Simulation summary

Task: estimate the DFT-LDA result for a (11$\bar{2}$0)-oriented surface of Ni-Al compound Ni$_{2}$Al$_{5}$ (R$\bar{3}$m, #166) (film thickness 4.2 Å).
Answer: surface energy per unit area 1.59 J/m^2

Q: What does r2SCAN meta-GGA give for a (11$\bar{2}$0)-oriented surface of CsLaNF (R3m, #160) (film thickness 7.7 Å) (remark: doubtful: it includes the strain energy of another functional's geometry)?
A: The surface energy per unit area is 0.60 J/m^2.

Task: estimate the EAM (force field) result for a (11$\bar{2}$0)-oriented surface of Ni-Cu-Al compound NiCuAl (P3m1, #156) (film thickness 6.7 Å).
Answer: surface energy per unit area 1.50 J/m^2

Task: estimate the DFT (PBE) result for the (110) surface of MnPdNiAl (P4mm) (6.3 Å film).
Answer: surface energy per unit area 1.40 J/m^2

Q: What does revPBE give for a (010)-oriented surface of BaAl$_{2}$Si$_{2}$ (barium aluminum silicide) (Pnma, #62) (film thickness 6.4 Å) (remark: doubtful: it includes the strain energy of another functional's geometry)?
A: The surface energy per unit area is 0.78 J/m^2.

Task: estimate the MEAM (force field) result for a (001)-oriented surface of Mo-Pt compound MoPt$_{2}$ (Immm, #71) (film thickness 4.1 Å).
Answer: surface energy per unit area 2.89 J/m^2

Q: What does r2SCAN meta-GGA give for a (100)-oriented surface of rutile VO$_{2}$ (film thickness 9.2 Å) (remark: doubtful: it includes the strain energy of another functional's geometry)?
A: The surface energy per unit area is 0.68 J/m^2.

Task: estimate the DFT (PBEsol) result for a (11$\bar{2}$0)-oriented surface of ordered In$_{0.5}$Al$_{0.5}$P$_{0.5}$Sb$_{0.5}$ (R3m, #160) (film thickness 6.4 Å).
Answer: surface energy per unit area 0.67 J/m^2

Q: What does PET-OMat-S (machine-learned potential) give for a (001)-oriented surface of orthorhombic WP (film thickness 6.2 Å)?
A: The surface energy per unit area is 2.02 J/m^2.

Task: estimate the PET-OMat-S (machine-learned potential) result for a (0001)-oriented surface of C40 TaSi$_{2}$ (film thickness 6.6 Å).
Answer: surface energy per unit area 1.97 J/m^2

Q: What does DFT (PBEsol) give for a (100)-oriented surface of InAl$_{2}$P$_{2}$As (Imm2, #44) (film thickness 4.0 Å)?
A: The surface energy per unit area is 0.67 J/m^2.

Q: What does DFT (PBE) give for a (001)-oriented surface of Ir$_{2}$SbAsS$_{2}$ (P2$_{1}$, #4) (film thickness 17.7 Å) (remark: doubtful: it includes the strain energy of another functional's geometry)?
A: The surface energy per unit area is 1.14 J/m^2.